Crystal & Symmetry & Method & Result \\
\hline
Nb$_3$Sc$_2$MgN$_6$ & No. 12 & r2SCAN & 3d-projected local density of states at the Fermi level per eV per scandium atom 0.15; 4d-projected local density of states at the Fermi level per eV per niobium atom 0.71; 2p-projected local density of states at the Fermi level per eV per nitrogen atom 0.095 \\
Ir$_{12}$Mn$_3$V & No. 123 & r2SCAN & 3d-projected local density of states at the Fermi level per eV per vanadium atom 0.68; 3d-projected local density of states at the Fermi level per eV per manganese atom 0.55; 5d-projected local density of states at the Fermi level per eV per iridium atom 0.82 \\
InSr$_2$Ge & No. 38 & r2SCAN & 4d-projected local density of states at the Fermi level per eV per strontium atom 0.26; 5s-projected local density of states at the Fermi level per eV per indium atom 0.010; 5p-projected local density of states at the Fermi level per eV per indium atom 0.39; 4s-projected local density of states at the Fermi level per eV per germanium atom 0.002; 4p-projected local density of states at the Fermi level per eV per germanium atom 0.16 \\
Mo$_3$V$_3$Nb$_2$ & No. 71 & r2SCAN & 4d-projected local density of states at the Fermi level per eV per niobium atom 0.64; 3d-projected local density of states at the Fermi level per eV per vanadium atom 0.91; 4d-projected local density of states at the Fermi level per eV per molybdenum atom 0.63 \\
Ru$_2$SrGe$_2$B & No. 123 & r2SCAN & 4d-projected local density of states at the Fermi level per eV per strontium atom 0.36; 4d-projected local density of states at the Fermi level per eV per ruthenium atom 0.43; 4s-projected local density of states at the Fermi level per eV per germanium atom 0.027; 4p-projected local density of states at the Fermi level per eV per germanium atom 0.31; 2p-projected local density of states at the Fermi level per eV per boron atom 0.091 \\
Pt$_5$Mn$_3$ & No. 65 & r2SCAN & 3d-projected local density of states at the Fermi level per eV per manganese atom 0.15; 5d-projected local density of states at the Fermi level per eV per platinum atom 0.49 \\
PtPdCaSi$_2$ & No. 119 & r2SCAN & 3d-projected local density of states at the Fermi level per eV per calcium atom 0.39; 4d-projected local density of states at the Fermi level per eV per palladium atom 0.35; 5d-projected local density of states at the Fermi level per eV per platinum atom 0.46; 3p-projected local density of states at the Fermi level per eV per silicon atom 0.46 \\
YSr$_3$S$_4$ & No. 65 & r2SCAN+rVV10 & 4d-projected local density of states at the Fermi level per eV per strontium atom 0.28; 4d-projected local density of states at the Fermi level per eV per yttrium atom 0.79; 3p-projected local density of states at the Fermi level per eV per sulfur atom 0.033 \\
Ni$_3$CaAs$_2$ & No. 12 & r2SCAN & 3d-projected local density of states at the Fermi level per eV per calcium atom 0.22; 3d-projected local density of states at the Fermi level per eV per nickel atom 0.67; 4s-projected local density of states at the Fermi level per eV per arsenic atom 0.023; 4p-projected local density of states at the Fermi level per eV per arsenic atom 0.36 \\
CoNbB & No. 189 & r2SCAN & 4d-projected local density of states at the Fermi level per eV per niobium atom 0.44; 3d-projected local density of states at the Fermi level per eV per cobalt atom 0.40; 2p-projected local density of states at the Fermi level per eV per boron atom 0.12 \\
Al$_3$IrHf$_3$Si$_2$ & No. 189 & r2SCAN & 5d-projected local density of states at the Fermi level per eV per hafnium atom 1.16; 5d-projected local density of states at the Fermi level per eV per iridium atom 0.44; 3p-projected local density of states at the Fermi level per eV per aluminum atom 0.20; 3p-projected local density of states at the Fermi level per eV per silicon atom 0.11 \\
Au$_2$Ca$_2$Sr & No. 36 & r2SCAN & 4d-projected local density of states at the Fermi level per eV per strontium atom 0.54; 3d-projected local density of states at the Fermi level per eV per calcium atom 0.44; 5d-projected local density of states at the Fermi level per eV per gold atom 0.025 \\
Sn4Bi2Sb & R-3m & r2SCAN+rVV10 & 5s-projected local density of states at the Fermi level per eV per tin atom 0.094; 5p-projected local density of states at the Fermi level per eV per tin atom 0.25; 6s-projected local density of states at the Fermi level per eV per bismuth atom 0.025; 6p-projected local density of states at the Fermi level per eV per bismuth atom 0.40; 5s-projected local density of states at the Fermi level per eV per antimony atom 0.024; 5p-projected local density of states at the Fermi level per eV per antimony atom 0.32 \\
Mn$_2$La$_4$As$_5$ & No. 164 & r2SCAN+rVV10 & 5d-projected local density of states at the Fermi level per eV per lanthanum atom 0.40; 4f-projected local density of states at the Fermi level per eV per lanthanum atom 0.050; 3d-projected local density of states at the Fermi level per eV per manganese atom 0.48; 4s-projected local density of states at the Fermi level per eV per arsenic atom 0.001; 4p-projected local density of states at the Fermi level per eV per arsenic atom 0.054 \\
Y3MnRh8 & No. 160 & r2SCAN & 4d-projected local density of states at the Fermi level per eV per yttrium atom 0.31; 3d-projected local density of states at the Fermi level per eV per manganese atom 0.11; 4d-projected local density of states at the Fermi level per eV per rhodium atom 0.64 \\
WVTi$_2$ & No. 216 & r2SCAN & 3d-projected local density of states at the Fermi level per eV per titanium atom 1.14; 3d-projected local density of states at the Fermi level per eV per vanadium atom 1.04; 5d-projected local density of states at the Fermi level per eV per tungsten atom 0.63 \\
Y2Pd3Pt3 & Pmmm & r2SCAN & 4d-projected local density of states at the Fermi level per eV per yttrium atom 0.31; 4d-projected local density of states at the Fermi level per eV per palladium atom 0.41; 5d-projected local density of states at the Fermi level per eV per platinum atom 0.50 \\
Sr2Au3Bi & Fmmm & r2SCAN & 4d-projected local density of states at the Fermi level per eV per strontium atom 0.32; 5d-projected local density of states at the Fermi level per eV per gold atom 0.065; 6s-projected local density of states at the Fermi level per eV per bismuth atom 0.015; 6p-projected local density of states at the Fermi level per eV per bismuth atom 0.43 \\
Sn$_2$CuLa & No. 63 & r2SCAN & 5d-projected local density of states at the Fermi level per eV per lanthanum atom 0.38; 4f-projected local density of states at the Fermi level per eV per lanthanum atom 0.096; 3d-projected local density of states at the Fermi level per eV per copper atom 0.053; 5s-projected local density of states at the Fermi level per eV per tin atom 0.044; 5p-projected local density of states at the Fermi level per eV per tin atom 0.17 \\
AlZnAgLa & No. 216 & r2SCAN & 5d-projected local density of states at the Fermi level per eV per lanthanum atom 0.51; 4f-projected local density of states at the Fermi level per eV per lanthanum atom 0.13; 4d-projected local density of states at the Fermi level per eV per silver atom 0.039; 3d-projected local density of states at the Fermi level per eV per zinc atom 0.008; 3p-projected local density of states at the Fermi level per eV per aluminum atom 0.34 \\
Pd$_2$FeTe$_2$ & No. 72 & r2SCAN & 3d-projected local density of states at the Fermi level per eV per iron atom 0.65; 4d-projected local density of states at the Fermi level per eV per palladium atom 0.29; 5s-projected local density of states at the Fermi level per eV per tellurium atom 0.009; 5p-projected local density of states at the Fermi level per eV per tellurium atom 0.36 \\
Fe$_2$Mg$_2$Sc$_5$ & No. 64 & r2SCAN & 3d-projected local density of states at the Fermi level per eV per scandium atom 0.78; 3d-projected local density of states at the Fermi level per eV per iron atom 0.40 \\
Ca2PtGa & R3m & r2SCAN+rVV10 & 3d-projected local density of states at the Fermi level per eV per calcium atom 0.37; 5d-projected local density of states at the Fermi level per eV per platinum atom 0.24; 4s-projected local density of states at the Fermi level per eV per gallium atom 0.067; 4p-projected local density of states at the Fermi level per eV per gallium atom 0.84 \\
RhMoTi$_2$ & No. 123 & r2SCAN & 3d-projected local density of states at the Fermi level per eV per titanium atom 0.45; 4d-projected local density of states at the Fermi level per eV per molybdenum atom 0.88; 4d-projected local density of states at the Fermi level per eV per rhodium atom 0.25 \\
CaMg3Pd4 & P4/mmm & r2SCAN & 3d-projected local density of states at the Fermi level per eV per calcium atom 0.25; 4d-projected local density of states at the Fermi level per eV per palladium atom 0.16 \\
Y3MgCu2AgIn2 & Amm2 & r2SCAN & 4d-projected local density of states at the Fermi level per eV per yttrium atom 1.08; 3d-projected local density of states at the Fermi level per eV per copper atom 0.094; 4d-projected local density of states at the Fermi level per eV per silver atom 0.046; 5s-projected local density of states at the Fermi level per eV per indium atom 0.034; 5p-projected local density of states at the Fermi level per eV per indium atom 0.56 \\
Sn$_2$Ag$_{15}$Ba$_2$ & No. 166 & r2SCAN & 5d-projected local density of states at the Fermi level per eV per barium atom 0.80; 4d-projected local density of states at the Fermi level per eV per silver atom 0.052; 5s-projected local density of states at the Fermi level per eV per tin atom 0.036; 5p-projected local density of states at the Fermi level per eV per tin atom 0.61 \\
Bi$_2$Au$_2$Pd$_3$ & No. 12 & r2SCAN & 4d-projected local density of states at the Fermi level per eV per palladium atom 0.21; 5d-projected local density of states at the Fermi level per eV per gold atom 0.075; 6s-projected local density of states at the Fermi level per eV per bismuth atom 0.042; 6p-projected local density of states at the Fermi level per eV per bismuth atom 0.39 \\
LuU4O4S5 & I4/mmm & r2SCAN & 5d-projected local density of states at the Fermi level per eV per lutetium atom 0.15; 4f-projected local density of states at the Fermi level per eV per lutetium atom 0.00; 6d-projected local density of states at the Fermi level per eV per uranium atom 0.056; 5f-projected local density of states at the Fermi level per eV per uranium atom 0.93; 2p-projected local density of states at the Fermi level per eV per oxygen atom 0.027; 3p-projected local density of states at the Fermi level per eV per sulfur atom 0.032 \\
ordered AgGa$_{1.5}$Al$_{1.5}$ & No. 12 & r2SCAN & 4d-projected local density of states at the Fermi level per eV per silver atom 0.066; 4s-projected local density of states at the Fermi level per eV per gallium atom 0.11; 4p-projected local density of states at the Fermi level per eV per gallium atom 0.25; 3p-projected local density of states at the Fermi level per eV per aluminum atom 0.25 \\
PdZr$_3$Sc$_3$Te$_2$ & No. 189 & r2SCAN & 3d-projected local density of states at the Fermi level per eV per scandium atom 1.25; 4d-projected local density of states at the Fermi level per eV per zirconium atom 1.09; 4d-projected local density of states at the Fermi level per eV per palladium atom 0.20; 5s-projected local density of states at the Fermi level per eV per tellurium atom 0.010; 5p-projected local density of states at the Fermi level per eV per tellurium atom 0.054 \\
GaV$_3$Nb$_2$ & No. 194 & r2SCAN & 4d-projected local density of states at the Fermi level per eV per niobium atom 0.87; 3d-projected local density of states at the Fermi level per eV per vanadium atom 1.25; 4s-projected local density of states at the Fermi level per eV per gallium atom 0.023; 4p-projected local density of states at the Fermi level per eV per gallium atom 0.21 \\